Task: estimate the GGA-PBEsol result for tetragonal ordered ZnSe0.25S0.5Te0.25 (#82).
Answer: K0 67 GPa